{"compound": "ZrNi2Si2", "space_group": "I4/mmm", "method": "HISS", "lowest ω_opt(Γ) (< 0 if imaginary) [cm^-1]": 177.7}
{"compound": "LaPdP", "space_group": "P-6m2", "method": "rev-vdW-DF2", "E_form [eV/atom]": -1.33}
{"compound": "GeScSbSe", "space_group": "P3m1", "method": "rVV10", "E_form [eV/atom]": -0.57}
{"compound": "CsYTe2", "space_group": "R3m", "method": "DFT (r2SCAN)", "E_form [eV/atom]": -1.67}
{"compound": "ilmenite-type MnNiO3", "space_group": "R-3", "system": "-2% biaxial strain in the (0001) plane", "method": "optB88-vdW+U", "largest local spin magnetic moment μ_spin [μB]": 2.882, "measured": "unstrained MnNiO3 (R-3): ordered moment 2.2 μB (for Mn, neutron diffraction)"}
{"compound": "Cs2RbRhF6", "space_group": "R-3", "method": "PET-MAD-S 1.6 (machine-learned potential)", "remark": "doubtful", "E_form [eV/atom]": -2.66}
{"compound": "CsClF", "space_group": "I4/mmm", "method": "TPSS", "E_form [eV/atom]": -1.83}
{"compound": "WP2", "space_group": "Cmc2_1", "method": "MS2", "electronic density of states near the Fermi level (within about 0.2 eV) [states/eV per atom]": 0.177}
{"compound": "AlBP2", "space_group": "Pmn2_1", "method": "DFT (r2SCAN)", "mean atomic volume [Å³ per atom]": 15.7}
{"compound": "CsK2InCl6", "space_group": "R3", "system": "-2% biaxial strain parallel to (0001)", "method": "DFT (PBEsol)", "calculated band gap [eV]": 3.82}
{"compound": "ZrNb2C2", "space_group": "R-3m", "method": "DFT (PBEsol)", "room-temperature resistivity [μΩ·cm]": 21.8}
{"compound": "CaWO4", "space_group": "I4_1/a", "system": "uniaxial [001] strain of +1%", "method": "r²SCAN+D3(BJ)", "average high-frequency dielectric constant": 3.587, "zero-frequency electronic refractive index (directional average)": 1.894, "optical anisotropy Δn (n_e − n_o)": 0.013, "measured": "unstrained CaWO4 (I41/a): electronic permittivity 3.5 (single crystal, along c), refractive index 1.92 (at 430 nm); unstrained CaWO4 (scheelite, I41/a): size of the birefringence 0.017 (single crystal, natural gem mineral)"}
{"compound": "Sr2In2Si2PN5", "space_group": "P1", "method": "DFT (LDA)", "average electron effective mass [mₑ]": 0.30}
{"compound": "Ti4IrAu", "space_group": "P4/mmm", "method": "hybrid DFT (HSE06)", "bulk modulus K [GPa]": 173}
{"compound": "BaPtBiO6", "space_group": "P312", "system": "uniaxial [11-20] strain of +1%", "method": "MACE-MPA-0 (machine-learned potential)", "mean atomic volume [Å³ per atom]": 17.3}
{"compound": "Mg2Pd3Sn", "space_group": "P-3m1", "method": "optB88-vdW", "electronic density of states near the Fermi level (within about 0.2 eV) [states/eV per atom]": 0.353}